First-principles data

SnNb (space group I4/mmm) by optPBE-vdW → density of states within about 0.2 eV of the Fermi level 0.782 states/eV per atom, mean Fermi velocity 3.441 10⁵ m/s